Calculated properties

ZnS (F-43m), Be on Zn's site at the intrinsic stacking fault on (111), charge 0; DFT-r2SCAN (remark: not checked against measurements); segregation energy at the site closest to the fault plane (negative = bound): 0.018 eV; minimum segregation energy among sites near the fault, negative if attractive: 0.000 eV; Δγ per 1% of sites (dilute random solution estimate): 0.3 mJ/m²
Ag (Fm-3m), Ag-site Os at the (111) ISF; PBEsol on r2SCAN geometries (remark: not checked against measurements; this method finds another magnetic state); segregation energy at the site closest to the fault plane (negative = bound): 0.081 eV; minimum segregation energy among sites near the fault, negative if attractive: -0.001 eV
Ti (P6_3/mmc), silicon on the titanium sublattice at the γus configuration for (10-10) slip by 1/3[-12-10]; DFT-r2SCAN (remark: not checked against measurements; this method probably overstates the magnetism); segregation energy at the site closest to the fault plane (negative = bound): 0.434 eV; minimum segregation energy among sites near the fault, negative if attractive: -0.178 eV
Ni-terminated δ-Ni2Si(100) with H substituted for one Ni atom 0.7 Å below the surface, axes b < a < c, H sits at the side of the vacancy, whose formation is included; RPBE on rescaled rev-vdW-DF2 geometries (remark: the same calculation in rev-vdW-DF2 missed its lab check on pure metals); segregation energy relative to the equivalent site 3.8 Å below the surface (negative if this site is favored): -1.09 eV